Compound  Symmetry  Method  Result
Sr2V3O9  P2_1/c, No. 14  r2SCAN+U  per-atom electron population of the occupied V(3d) states 2.9; occupied V 3d band centre relative to the VBM -4.13 eV; per-atom electron population of the occupied O(2p) states 4.9; occupied O 2p band centre relative to the VBM -3.33 eV
Hf2TaAl  P4/mmm, No. 123  r2SCAN meta-GGA  per-atom electron population of the occupied Hf(5d) states 3.1; barycentre of the filled part of the Hf 5d band referenced to the Fermi energy -2.05 eV; per-atom electron population of the occupied Ta(5d) states 4.1; barycentre of the filled part of the Ta 5d band referenced to the Fermi energy -1.75 eV; per-atom electron population of the occupied Al(3p) states 2.4; barycentre of the filled part of the Al 3p band referenced to the Fermi energy -2.86 eV